Crystal  Case  Method  Remark  Result
loss of one H atom from adsorbed CH3C(C)CH3 to the Ru(10-11) surface, leaving CH3C(C)CH2* and H*  -  optB88-vdW//rev-vdW-DF2  the same calculation in rev-vdW-DF2 missed its lab check  activation barrier from the adsorbed reactant 0.38 eV
reaction Mo(PhEt)2* → Mo(cyclo[C(CHCH3)CHCHCHCHCH])(PhEt)* + H* on Mo(110) precovered with 9.1 H per nm²  1.75 nm² cell, PhEt: ethylbenzene  rev-vdW-DF2  this method missed its lab check on clean surfaces' barriers  activation barrier from the adsorbed reactant 0.28 eV; energy of the transition state less that on the clean surface, both relative to the gas 0.19 eV